Calculated properties

According to PBEsol ΔSCF on HSE06 geometries, a Zr atom (bonded to 6 O at 1.94 to 2.37 Å; 2.1 Å from the defect's centre; 0.4 Å into the amorphous ZrO2 from the interface) at an O vacancy (charge +2; 0.5 Å into the amorphous Al2O3 from the interface) in a stack of non-crystalline ZrO2 layer over a non-crystalline Al2O3 underlayer (remark: atoms' shifts narrowly missed their lab check; one small model of the interface; includes a wider rearrangement of the stack) has a core-hole screening contribution to the Zr 3d shift with respect to the same atom in the absence of the defect of -0.06 eV. At the r2SCAN+rVV10 level, the reaction GaCl3(g) → GaCl2* + Cl* (dissociative adsorption; GaCl2 goes to the Al atom and Cl to the N atom) at two bonded surface atoms (bare Al and bare N) on pristine AlN(11-20) (cell area 1.07 nm²) (remark: this method missed its lab check on barriers) shows a ΔE‡ relative to the adsorbed reactants of 3.05 eV and a ΔE_TS (vs. separated reactants) of -0.55 eV. At the HSE06 on r2SCAN geometries level, a Ga atom (bonded to 4 O; 3.45 Å from the defect) at an O vacancy (charge 0; the missing O was bonded to 1 In and 2 Zn; nearest metals Zn at 1.6 Å, In at 1.6 Å, Zn at 1.9 Å, Ga at 3.4 Å and Ga at 3.6 Å) in amorphous In-Ga-Zn oxide (In:Ga:Zn = 1:2:1) (remark: such values missed their lab check; a learned potential made the glass) shows a nuclear quadrupole coupling constant C_Q of ⁷¹Ga of 23.0 MHz. According to RPBE, the Re_Mo–C_S center in 2H-MoS2 (2H polytype, at the measured lattice, charge -1, Cs symmetry, local vibrational mode: the highest of 3, mainly a stretch of Re-C) has a wave number within the harmonic approximation of 620 cm^-1. According to RPBE//rev-vdW-DF2, SiH3Cl* → SiH2Cl* + H* on δ-Ni2Si(100) (b < a < c), Ni-terminated, 5.7 Cl nm⁻² precoverage (supercell area of 1.05 nm²) (remark: the layer rearranges into a higher form than its reference, and a lower one may exist; the barrier may be too high, as the path starts above the reactants' lowest state) has a transition-state energy relative to the adsorbed reactant of 0.51 eV. According to HSE06 on r2SCAN geometries, an H atom (of a hydroxyl; nearest O at 0.968 and 2.27 Å; its O has Ga at 1.93 Å (which has 5 O), Ga at 2.11 Å (4 O)) at interstitial H (charge -1; as a hydroxyl; nearest metals Ga at 2.4 Å, Ga at 2.6 Å, Zn at 2.7 Å, Ga at 3.0 Å and Ga at 3.2 Å) in amorphous Ga-Zn oxide (Ga:Zn = 5:1) (remark: such values missed their lab check, which had only other elements; a learned potential made the glass; metals trap two of the electrons; includes a lasting rearrangement of the glass) has a ²H C_Q of 0.293 MHz and an EFG tensor asymmetry of 0.09. At the ωB97M(2) with measured sublimation enthalpies level, the reaction Pt(MeCp)(CH3)3(g) + 9 N2H4(g) → Pt(s) + 9 HCN(g) + 8 H2(g) + 9 NH3(g) (remark: the same calculation in ωB97M-V missed its lab check) shows a reaction enthalpy at 298 K of -2.35 eV. At the LAK on r2SCAN geometries level, an O atom (bonded to 3 In; 2.72 Å from the defect) at an O vacancy holding one H (charge -1; as H on metal; the missing O was bonded to 4 In; nearest metals In at 1.7 Å, In at 1.9 Å, In at 2.6 Å, In at 2.6 Å and In at 4.0 Å) in amorphous In-Ga-Zn oxide (In:Ga:Zn = 10:1:1) (remark: such values missed their lab check; a learned potential made the glass; it may ionize in a larger cell; metals trap two of the electrons, and in HSE06 such forms are almost never as stable as charge +1) shows a ¹⁷O QCC (C_Q) of 4.09 MHz. At the RPBE//r2SCAN+rVV10 level, the ligand transfer F* + SiCl4 → Cl* + SiFCl3, which hands Cl to a top Zr atom (originally bonded to 6 F; already with 2 Cl in place of as many F) on (100) face of β-ZrF4 (1.54 nm² supercell) (remark: r2SCAN+rVV10 missed its lab check on barriers; includes a rearrangement after desorption) shows a max_(i<j) (E_j − E_i) along the reaction path, including desorption of 2.46 eV. According to r2SCAN+rVV10, an isolated Se atom on free-standing pristine single-layer 1H-WSe2 (atom at the site where it lands) has a distance from the centre plane of the sheet of 3.81 angstrom, an AIM atomic charge q(Se) of -0.27 e, a magnetic moment in the PAW sphere of Se of 0.00 μB, a shortest distance from the guest Se to the sheet's Se of 2.24 Å, a maximum displacement of the membrane atoms of 0.10 angstrom and a total magnetic moment of 0.00 μB. At the LAK on r2SCAN geometries level, an O atom (bonded to 3 In at 2.06 to 2.12 Å) in amorphous 3:2:1 indium-gallium-zinc oxide (defect-free, melt-quenched sample 6) (remark: such values missed their lab check; a learned potential made the glass) shows a ¹⁷O QCC (C_Q) of 3.83 MHz. According to r2SCAN on r2SCAN+rVV10 geometries, one triplet O2 molecule in Na2Si2O5 glass (lowest-energy site in one cell, centered 2.37 Å from the nearest atom of the pristine glass, shortest contact O–Na 2.58 Å) (remark: not checked against measurements; a learned potential made the glass; bonds of the glass change; the search can miss sites where the gas takes an electron or reacts) has a gas insertion energy E_ins (w.r.t. the free gas, negative for binding) of 0.10 eV. At the binary-encounter-Bethe (BEB) theory on Hartree-Fock orbitals with an ωB97M-V threshold level, gaseous InMe(NMe2) (name: (dimethylamido)(methyl)indium) (remark: this method missed its lab check) shows a total electron-impact ionization cross section at the peak of 15.3 Å². According to r2SCAN+rVV10, the ligand transfer F* + BCl3 → Cl* + BFCl2, which hands Cl to a top La atom (originally bonded to 9 F; already with 2 Cl in place of as many F) on LaF3(0001) surface (1.33 nm² supercell) (remark: other bonds change too) has a d(Cl–La) of the new bond in the product of 3.08 angstrom. According to HSE06-D3(BJ)//r2SCAN+rVV10, the reaction GeH3SiH3(g) + H* → GeH3* + SiH4(g) (exchange with a surface group; the molecule's Ge atom gives one of its own H atoms to the leaving group, and takes the surface's) at a surface Ge atom on H-terminated Ge(111) (1.25 nm² supercell) (remark: not checked against measurements) has an activation energy with respect to the adsorbed reactant of 1.53 eV, an energy of the transition state above the separated reactants of 1.17 eV, an activation energy of the reverse reaction starting from the adsorbed products of 1.91 eV and a ΔE‡_overall, largest rise from any state to a subsequent one, desorption step included of 1.53 eV. According to rev-vdW-DF2, the band of the O-H stretch of hydrogen-bonded OH bonded to Si (4 modes per cell) at the reacting site before the step O-H* + Hf(NMe2)4 → O-Hf(NMe2)3* + HNMe2 on β-Si3N4(0001) with 6.0 OH and 6.0 NH per nm² (1.5 nm² cell) (remark: not checked against measurements) has an absolute IR intensity A per cell (E-field perpendicular to the surface) of 23 km/mol. According to hybrid DFT (HSE06), a Si atom (bonded to 3 O at 1.61 to 1.62 Å and 1 Cl at 2.00 Å; bonded to the added Cl; 5.6 Å into the amorphous SiO2 from the other interface) at a Si dangling bond (backed by three O) with added Cl (charge 0; 5.7 Å into the amorphous SiO2 from the interface) in a stack of nitrided SiO2/Si(001) (remark: one small model of the interface) has a ground-state intrinsic atomic orbital (IAO) charge on the silicon atom of 1.67 e. According to ωB97M-V/SMD//B3LYP-D4 with no outer waters and a literature proton hydration energy, the aqueous half-reaction [GeCl(OH)3] + 2 e⁻ ⇌ [GeOCl(OH)]²⁻ + H2O (remark: this method missed its lab check; the method's mean absolute error on like measurements is 0.49 V) has an E°_red (vs. SHE) of -0.93 V. According to RPBE//r2SCAN+rVV10, the removal of one surface atom as RuI(g) on initially bare Ru(10-10), after adsorbing 8.7 I per nm² (0.92 nm² cell) (remark: not checked against measurements; an upper bound; its electronic state is in doubt; r2SCAN+rVV10's magnetism here may be an artefact) has a removal energy of the most easily removed site found, with surface species providing any ligands of 5.14 eV. At the PBEsol on r2SCAN geometries level, an additional cobalt atom in the amorphous ZrSiO4 matrix (charge q = -1, E_F − E_VBM = E_g/2, mean of the per-cell minimum-energy sites) (remark: not checked against measurements; a learned potential made the glass; this method may prefer other sites) shows a heat of solution relative to bulk Co of 3.88 eV and a formation energy with μ_Co set to the energy of an isolated Co atom of -1.94 eV. According to r2SCAN with semicore states, a Zn atom (bonded to 4 O at 1.95 to 2.00 Å) in amorphous Ga-Zn oxide (Ga:Zn = 1:2) (defect-free, quenched sample 6) (remark: such values missed their lab check; a learned potential made the glass; the sign means little, as η is near 1) has a ⁶⁷Zn quadrupole coupling C_Q (eQV_zz/h) of -17.1 MHz. At the DFT (r2SCAN) level, Be on Al's site next to O on As's site in zinc-blende AlAs (space group F-43m) (charge 0, C3v symmetry, local vibrational mode: the 2nd highest of 7, 2-fold degenerate) shows a kinetic energy distribution (KED) fraction for the O atom in the defect of 0.74, a fractional contribution to the mode's kinetic energy from the largest contributor of 3 aluminum atoms 1.93 Å from the defect's oxygen of 0.07, a KE(Al)/KE(mode) for Al at 1.93 Å from defect O (2nd highest ratio of 3 such atoms) of 0.07 and a fractional contribution to the mode's kinetic energy from the 3rd largest contributor of 3 aluminum atoms 1.93 Å from the defect's oxygen of 0.06. At the HSE06 on r2SCAN+rVV10 geometries level, a (100) superlattice of anatase TiO2 and SnO2 (2 and 2 cation planes in turn, stress-free, space group Pmna) (remark: not checked against measurements) shows a calculated electronic band gap of 4.7 eV. At the r2SCAN on HSE06 geometries level, Ga on In's site next to Zn on In's site in bixbyite In2O3 (space group Ia-3) (charge 0, spin 1/2, on the In site with 6 O at a mean 2.18 Å and the In site with 6 O at a mean 2.19 Å, about C1 symmetry, nucleus: O with 1 Ga at 1.97 Å and 2 In at 2.20 to 2.23 Å, 2.74 Å from the atom with the most spin) (remark: a lower, rearranged state exists; in a test radical the isotropic part was over 25% off the all-electron value) shows a ¹⁷O A_iso of -9.52 MHz and an axial component of the ¹⁷O hyperfine tensor, (A∥ − A_iso)/2 of -11.5 MHz.